First-principles data

Calculations on an O atom (neighbours Ga at 1.82 Å (which has 4 O), In at 2.07 Å (5 O), In at 2.09 Å (6 O)) in amorphous In-Ga-Zn-O (In:Ga:Zn = 3:1:1) (pristine structure from quench run 4) with LAK ΔSCF on r2SCAN geometries (remark: not checked against measurements; a learned potential made the glass) yield an O 1s BE shift vs. mean O BE of the defect-free film of 0.21 eV.

With r2SCAN+rVV10, we obtain for the reaction [C2H3O2]* + HfCl4 → Cl* + [C2H3O2]HfCl3* at a full inhibitor layer of acetic acid (bound by AcOH → C2H3O2* + ½ H2; 6.7 per nm²), less one molecule per cell, on bare Cu(111) slab (lateral cell area: 1.48 nm²) (remark: not checked against measurements) a reaction energy to the adsorbed products, relative to the separated reactants of -1.90 eV.